Relaxed structures from a DFT study of Fe on In's site at the P core of the 30° Shockley partial in InP (F-43m)

They can include metastable forms and reference structures, such as a clean host or a free molecule. Learned potentials proposed many of the starting structures, and made any amorphous part.

The defect in the dipole's cell (FeIn287P288, net moment 5 μB), relaxed in r2SCAN:
576
Lattice="22.3452 -20.4671 0.9988 21.172 20.4671 -0.9253 0 0 16.707" pbc="T T T"
P 13.007 9.789 -0.406
In 27.563 7.238 -0.256
P 27.541 9.802 -0.256
In 15.436 10.632 -0.275
In 29.938 10.695 -0.342
P 17.893 6.383 -0.228
P 25.155 6.385 -0.196
In 20.313 7.225 -0.192
P 20.287 9.781 -0.206
In 22.701 10.628 -0.202
P 15.47 13.194 -0.249
P 22.708 13.184 -0.162
In 17.895 14.044 -0.171
In 25.116 14.032 -0.197
In 25.223 3.827 -0.136
P 17.967 16.602 -0.076
P 25.134 16.588 -0.112
In 20.391 17.47 -0.054
In 15.85 0.427 0.034
In 22.94 0.417 0.022
P 13.513 -0.508 0.139
In 27.996 -2.979 0.234
In 13.515 -3.07 0.294
P 30.529 -7.229 0.391
P 32.976 -3.74 0.368
Fe 11.165 -6.534 0.485
In 32.95 -6.32 0.483
P 11.224 -4.212 0.494
P 8.908 -7.216 0.624
In 6.351 -3.013 0.742
In 35.417 -2.924 0.85
P 6.4 -0.449 0.876
In 4.067 0.468 0.996
P 42.965 -0.439 1.102
In 40.57 0.426 1.169
P 4.412 3.002 1.247
P 35.62 -0.392 1.281
In 6.867 3.822 1.306
P 6.925 6.381 1.421
In 35.924 3.893 1.519
P 9.991 -0.683 1.631
P 35.966 6.446 1.558
In 9.361 7.204 1.617
P 11.891 2.909 1.718
P 33.521 3.13 1.689
In 31.146 7.296 1.7
P 31.13 9.842 1.73
In 11.796 10.674 1.664
In 14.3 3.82 1.844
P 14.244 6.378 1.763
P 28.764 6.391 1.826
P 16.655 9.785 1.824
In 26.319 10.628 1.836
In 28.827 3.829 1.887
P 21.527 6.377 1.903
In 16.669 7.227 1.851
In 23.94 7.224 1.892
P 23.91 9.781 1.882
In 19.076 10.633 1.881
P 19.097 13.192 1.92
P 26.332 13.183 1.868
In 21.513 14.044 1.936
P 31.263 -0.452 1.978
P 19.182 2.975 1.953
P 26.427 2.971 1.956
In 21.597 3.822 1.967
P 21.569 16.603 2.031
In 23.98 17.467 2.002
P 24.174 -0.441 2.108
In 12.247 0.396 2.144
In 19.344 0.425 2.132
In 26.575 0.416 2.07
P 16.942 -0.429 2.185
P 19.531 -17.481 2.299
In 21.937 -16.618 2.251
P 22.006 -14.06 2.336
In 24.421 -13.211 2.342
In 21.989 -6.392 2.339
P 21.925 -3.837 2.261
In 17.092 -2.983 2.295
In 24.34 -2.993 2.269
In 33.508 0.663 2.332
In 17.198 -13.19 2.398
P 24.444 -10.652 2.372
P 17.199 -10.636 2.427
In 19.607 -9.793 2.376
In 26.866 -9.808 2.417
P 19.575 -7.237 2.356
P 26.855 -7.249 2.384
In 14.699 -6.408 2.424
P 14.697 -3.85 2.406
P 29.232 -3.839 2.356
In 31.652 -2.95 2.393
In 12.357 -9.764 2.539
P 12.257 -7.198 2.458
In 29.277 -6.396 2.46
In 9.977 -3.155 2.46
P 31.729 -10.687 2.561
P 34.165 -7.218 2.6
In 7.569 -6.446 2.689
In 36.6 -6.397 2.828
P 7.564 -3.894 2.776
In 7.839 0.408 2.805
P 36.66 -3.837 2.92
In 39.107 -3.005 3.019
P 2.979 -0.44 3.103
P 39.371 -0.456 3.239
In 0.589 0.436 3.163
In 36.98 0.379 3.351
P 8.143 2.914 3.377
P 37.097 2.965 3.572
In 10.596 3.721 3.746
P 10.587 6.305 3.727
In 34.764 7.294 3.653
In 32.379 3.991 3.804
P 32.342 6.521 3.793
In 13.003 7.213 3.833
P 13.008 9.787 3.772
In 29.925 10.658 3.831
In 27.556 7.236 3.917
P 27.525 9.791 3.918
In 15.433 10.638 3.902
P 15.459 13.202 3.929
P 15.527 2.97 3.97
P 30.035 2.97 3.962
In 17.954 3.818 4.026
In 25.217 3.822 4.037
P 17.89 6.375 3.951
P 25.151 6.378 3.978
In 20.31 7.223 3.986
P 20.291 9.782 3.969
In 22.706 10.634 3.973
P 22.729 13.194 4.01
In 17.885 14.044 4.011
In 25.143 14.05 3.972
In 30.122 0.39 4.105
P 22.814 2.969 4.063
P 17.946 16.602 4.114
P 25.197 16.612 4.06
In 20.367 17.465 4.128
P 27.731 -0.451 4.196
P 20.579 -0.439 4.206
In 15.66 0.425 4.237
In 22.973 0.417 4.187
P 23.133 -17.473 4.338
In 25.554 -16.613 4.342
In 20.714 -2.991 4.344
In 18.317 -16.626 4.397
P 25.63 -14.056 4.435
In 20.795 -13.208 4.43
P 23.202 -7.243 4.435
In 18.352 -6.394 4.438
P 18.309 -3.84 4.376
P 25.562 -3.847 4.377
In 27.982 -2.994 4.418
P 13.223 -0.439 4.372
P 18.387 -14.062 4.474
In 28.056 -13.212 4.5
P 20.81 -10.647 4.463
P 28.092 -10.649 4.516
In 15.991 -9.794 4.522
In 23.225 -9.801 4.457
P 15.941 -7.243 4.498
In 25.624 -6.403 4.461
P 32.991 -3.728 4.542
In 13.474 -2.99 4.477
P 13.582 -10.623 4.599
In 30.52 -9.796 4.629
P 30.533 -7.223 4.568
In 11.121 -6.372 4.633
In 32.954 -6.312 4.659
P 11.062 -3.78 4.686
P 8.737 -7.258 4.791
In 6.441 -3.005 4.907
In 35.458 -2.966 5.021
P 6.744 -0.445 5
In 4.298 0.425 5.137
In 33.594 0.657 5.13
P 42.884 -0.442 5.293
In 40.494 0.431 5.373
P 4.45 2.98 5.412
P 35.841 -0.467 5.484
In 6.889 3.811 5.461
P 6.936 6.375 5.583
In 35.948 3.909 5.673
P 35.968 6.461 5.732
In 9.367 7.205 5.785
In 11.797 10.676 5.839
P 11.843 2.885 5.927
P 33.564 3.109 5.861
P 14.232 6.361 5.945
In 31.137 7.298 5.901
P 31.126 9.841 5.912
In 14.274 3.796 6.033
In 28.813 3.83 6.029
P 28.755 6.389 5.999
In 16.66 7.218 6.026
P 16.652 9.779 5.997
In 26.312 10.618 6.015
P 19.19 2.975 6.127
P 26.416 2.968 6.13
In 21.603 3.821 6.143
P 21.527 6.376 6.078
In 23.939 7.22 6.066
P 23.904 9.776 6.059
In 19.075 10.628 6.055
P 19.102 13.187 6.091
P 26.304 13.173 6.058
In 21.519 14.044 6.104
P 31.47 -0.38 6.18
P 21.579 16.603 6.194
In 23.989 17.476 6.158
P 16.968 -0.437 6.282
P 24.146 -0.447 6.3
In 19.363 0.425 6.268
In 26.536 0.414 6.271
In 21.923 -16.614 6.43
P 21.919 -3.84 6.447
P 19.512 -17.477 6.477
P 21.999 -14.056 6.514
In 24.414 -13.199 6.52
P 24.444 -10.642 6.548
P 19.563 -7.234 6.534
In 21.98 -6.395 6.517
P 14.709 -3.858 6.536
P 29.258 -3.815 6.529
In 17.099 -2.988 6.455
In 24.334 -2.997 6.45
In 17.201 -13.184 6.573
P 17.194 -10.629 6.608
In 19.603 -9.79 6.554
In 26.868 -9.799 6.596
P 26.863 -7.238 6.561
In 14.75 -6.413 6.602
In 29.289 -6.378 6.636
In 31.681 -2.905 6.568
In 12.102 0.4 6.565
P 31.731 -10.687 6.735
In 12.371 -9.821 6.701
P 12.352 -7.274 6.685
P 34.163 -7.217 6.776
In 7.533 -6.455 6.902
In 9.929 -3.112 6.914
In 36.598 -6.4 7.018
P 7.53 -3.909 7
P 36.648 -3.842 7.128
In 39.086 -2.989 7.209
P 3.01 -0.428 7.191
In 7.687 0.444 7.233
In 0.613 0.436 7.279
P 39.31 -0.436 7.463
In 36.917 0.464 7.605
P 8.094 2.964 7.581
P 9.934 -0.637 7.743
P 37.094 3.022 7.761
In 34.757 7.287 7.842
In 10.563 3.745 7.943
P 10.578 6.324 7.907
P 13.009 9.792 7.948
In 32.363 3.905 7.953
P 32.35 6.459 7.961
In 12.999 7.219 8.011
In 29.908 10.639 8.013
P 15.556 2.976 8.143
P 29.997 3 8.128
P 17.896 6.389 8.126
In 27.549 7.216 8.098
P 20.287 9.783 8.147
P 27.513 9.773 8.097
In 15.438 10.634 8.079
P 15.473 13.195 8.105
In 30.176 0.452 8.21
P 22.811 2.966 8.244
In 17.969 3.837 8.197
In 25.218 3.816 8.217
P 25.142 6.372 8.158
In 20.316 7.228 8.162
In 22.701 10.628 8.151
P 22.706 13.185 8.192
In 17.899 14.045 8.183
In 25.112 14.034 8.157
P 25.135 16.59 8.241
P 27.782 -0.436 8.343
P 17.969 16.603 8.277
In 20.393 17.47 8.3
P 20.533 -0.433 8.393
In 15.859 0.443 8.387
In 22.939 0.412 8.376
P 23.141 -17.474 8.502
In 25.563 -16.615 8.499
In 20.699 -2.985 8.523
P 13.523 -0.48 8.493
In 18.327 -16.614 8.583
P 25.633 -14.058 8.599
In 20.795 -13.202 8.61
P 20.811 -10.643 8.639
In 23.227 -9.797 8.635
P 23.204 -7.24 8.61
In 18.355 -6.39 8.628
In 25.626 -6.397 8.636
P 18.292 -3.832 8.559
P 25.573 -3.84 8.551
In 13.55 -3.035 8.648
In 27.994 -2.981 8.587
P 18.387 -14.052 8.654
In 28.062 -13.224 8.667
P 28.093 -10.658 8.69
In 15.98 -9.792 8.705
P 15.946 -7.235 8.7
P 30.529 -7.228 8.744
P 32.976 -3.739 8.722
P 13.569 -10.623 8.801
In 30.519 -9.802 8.804
In 11.177 -6.57 8.841
In 32.95 -6.319 8.837
P 11.229 -4.055 8.849
P 8.739 -7.286 8.974
In 6.351 -3.007 9.094
In 35.417 -2.923 9.203
P 6.398 -0.444 9.229
In 4.064 0.467 9.35
P 42.966 -0.439 9.456
In 40.57 0.427 9.522
P 35.62 -0.39 9.633
P 4.41 3.002 9.6
In 6.861 3.832 9.66
P 6.924 6.388 9.775
In 35.922 3.9 9.876
P 35.96 6.455 9.922
P 9.98 -0.646 9.987
P 33.52 3.131 10.043
In 9.362 7.206 9.971
In 11.797 10.675 10.018
P 11.894 2.922 10.072
P 14.246 6.385 10.117
In 31.144 7.287 10.056
P 31.129 9.832 10.085
In 14.304 3.828 10.198
In 28.825 3.824 10.241
P 28.761 6.385 10.18
In 16.672 7.231 10.205
In 23.937 7.222 10.247
P 16.657 9.788 10.178
P 23.905 9.779 10.237
In 19.079 10.635 10.235
In 26.314 10.624 10.193
P 26.313 13.181 10.231
P 31.264 -0.452 10.332
P 19.183 2.976 10.307
P 26.426 2.968 10.31
In 21.596 3.821 10.321
P 21.525 6.377 10.257
P 19.101 13.193 10.276
In 21.519 14.044 10.295
In 26.574 0.414 10.424
P 21.572 16.603 10.385
In 23.983 17.466 10.358
P 16.945 -0.427 10.538
P 24.173 -0.443 10.462
In 12.245 0.411 10.495
In 19.346 0.426 10.487
In 21.937 -16.618 10.604
P 21.924 -3.838 10.616
In 24.339 -2.994 10.623
P 19.53 -17.48 10.651
P 22.005 -14.059 10.688
In 24.421 -13.211 10.694
P 24.443 -10.651 10.724
In 19.603 -9.791 10.731
P 19.569 -7.235 10.717
P 26.853 -7.249 10.737
In 21.984 -6.393 10.694
P 29.231 -3.839 10.709
In 17.099 -2.981 10.652
In 31.652 -2.949 10.746
In 33.508 0.664 10.687
In 17.194 -13.188 10.754
P 17.194 -10.633 10.784
In 26.865 -9.809 10.77
In 14.746 -6.406 10.805
In 29.276 -6.396 10.812
P 14.707 -3.848 10.762
In 9.966 -3.112 10.836
P 31.729 -10.685 10.915
In 12.372 -9.815 10.926
P 12.35 -7.266 10.981
P 34.166 -7.217 10.953
In 7.541 -6.44 11.074
P 7.563 -3.889 11.131
In 36.601 -6.396 11.181
In 7.832 0.425 11.159
P 36.66 -3.837 11.273
In 39.108 -3.005 11.372
P 2.979 -0.44 11.458
In 0.59 0.435 11.517
P 39.372 -0.456 11.592
In 36.98 0.379 11.703
P 8.138 2.926 11.731
P 37.098 2.965 11.924
In 34.764 7.294 12.031
In 10.594 3.724 12.1
P 10.586 6.308 12.082
P 13.008 9.788 12.126
In 32.379 3.991 12.16
P 32.342 6.52 12.151
In 13.003 7.214 12.188
In 29.926 10.657 12.186
P 15.526 2.97 12.323
P 30.035 2.97 12.318
P 17.89 6.375 12.305
P 25.151 6.378 12.332
In 20.31 7.224 12.341
In 27.556 7.236 12.27
P 20.291 9.782 12.324
P 27.525 9.791 12.272
In 15.433 10.639 12.256
In 22.707 10.634 12.33
P 15.459 13.202 12.283
In 25.148 14.05 12.343
P 22.814 2.969 12.417
In 17.954 3.818 12.38
In 25.217 3.822 12.39
P 22.733 13.194 12.373
In 17.885 14.044 12.365
P 25.198 16.612 12.418
In 22.974 0.418 12.541
In 30.122 0.39 12.46
P 17.947 16.601 12.467
In 20.367 17.465 12.482
P 27.731 -0.451 12.55
P 20.579 -0.439 12.561
In 15.659 0.424 12.589
P 23.133 -17.473 12.69
In 18.318 -16.626 12.75
In 25.553 -16.613 12.696
P 18.312 -3.841 12.735
P 25.562 -3.847 12.731
In 20.715 -2.991 12.7
P 13.22 -0.438 12.72
P 18.387 -14.062 12.827
P 25.629 -14.056 12.788
In 20.795 -13.208 12.783
P 20.81 -10.648 12.816
In 23.225 -9.801 12.81
P 23.203 -7.243 12.788
In 18.359 -6.394 12.811
In 25.625 -6.403 12.815
In 13.475 -2.989 12.83
In 27.982 -2.994 12.772
In 28.055 -13.212 12.856
P 28.092 -10.649 12.871
In 15.992 -9.794 12.884
P 15.95 -7.243 12.889
P 30.533 -7.223 12.92
P 32.991 -3.728 12.896
P 13.584 -10.623 13.001
In 30.52 -9.796 12.983
In 32.954 -6.311 13.012
P 11.062 -3.78 13.048
In 11.125 -6.373 13.071
P 8.738 -7.259 13.155
In 6.443 -3.006 13.263
In 35.458 -2.967 13.374
P 6.744 -0.446 13.351
In 4.299 0.425 13.493
In 33.594 0.656 13.485
P 42.885 -0.442 13.647
In 40.495 0.43 13.726
P 35.842 -0.468 13.837
P 4.449 2.98 13.766
In 6.889 3.808 13.82
P 6.936 6.372 13.94
In 35.951 3.901 14.03
P 35.975 6.451 14.096
In 9.365 7.205 14.14
P 33.565 3.107 14.216
In 11.796 10.675 14.193
P 11.841 2.878 14.28
P 14.23 6.357 14.299
In 31.14 7.306 14.257
P 31.129 9.849 14.268
In 14.272 3.791 14.387
In 28.815 3.835 14.384
P 21.529 6.377 14.433
P 28.759 6.396 14.353
In 16.658 7.216 14.38
In 23.942 7.222 14.421
P 16.651 9.777 14.351
P 23.91 9.778 14.415
In 19.074 10.627 14.409
In 26.319 10.622 14.373
P 19.1 13.186 14.446
P 26.333 13.176 14.425
P 31.47 -0.38 14.534
P 19.189 2.974 14.481
P 26.418 2.972 14.484
In 21.602 3.821 14.497
In 21.516 14.044 14.461
P 21.578 16.603 14.548
In 23.988 17.477 14.514
P 16.964 -0.441 14.634
In 19.36 0.423 14.622
In 26.538 0.417 14.625
P 24.147 -0.445 14.654
P 19.513 -17.478 14.829
In 21.923 -16.615 14.784
P 21.922 -3.839 14.802
In 17.094 -2.993 14.811
In 24.336 -2.995 14.805
P 22 -14.057 14.866
In 17.206 -13.186 14.929
In 24.414 -13.2 14.873
P 24.445 -10.642 14.901
In 19.608 -9.792 14.91
P 19.575 -7.236 14.897
P 26.865 -7.238 14.915
In 21.988 -6.394 14.874
P 14.7 -3.862 14.89
P 29.259 -3.815 14.882
In 31.682 -2.905 14.922
In 12.103 0.391 14.917
P 17.2 -10.632 14.965
In 26.869 -9.799 14.95
In 14.71 -6.419 14.976
In 29.29 -6.378 14.989
P 31.73 -10.687 15.089
In 12.359 -9.764 15.087
P 34.162 -7.217 15.13
P 12.276 -7.201 15.21
In 7.573 -6.461 15.29
In 9.941 -3.149 15.288
In 36.597 -6.4 15.371
P 7.531 -3.913 15.357
P 36.648 -3.842 15.481
P 3.01 -0.428 15.546
In 39.087 -2.991 15.562
In 0.613 0.436 15.634
In 7.696 0.424 15.585
P 39.312 -0.438 15.816
P 8.099 2.947 15.934
In 36.919 0.458 15.959
P 9.945 -0.67 16.098
P 37.098 3.014 16.115
In 34.758 7.29 16.194
In 10.564 3.741 16.296
In 32.364 3.907 16.307
P 10.577 6.32 16.26
P 32.352 6.461 16.315
In 12.998 7.217 16.364
P 15.549 2.963 16.496
P 29.999 3.003 16.482
In 30.177 0.454 16.564
P 22.815 2.972 16.597
In 17.963 3.83 16.551
P 20.534 -0.431 16.746
P 27.783 -0.434 16.696
P 23.141 -17.474 16.856
In 18.33 -16.617 16.936
In 25.563 -16.616 16.853
P 18.291 -3.833 16.912
P 25.575 -3.839 16.905
In 20.699 -2.984 16.876
P 18.392 -14.056 17.007
P 25.633 -14.058 16.953
In 20.799 -13.204 16.964
In 28.063 -13.226 17.022
P 28.093 -10.66 17.045
P 20.817 -10.646 16.994
In 23.23 -9.798 16.989
P 23.211 -7.24 16.965
In 18.353 -6.39 16.98
In 25.631 -6.395 16.991
In 15.982 -9.792 17.059
P 15.945 -7.236 17.052
P 13.572 -10.62 17.155
In 30.518 -9.802 17.158
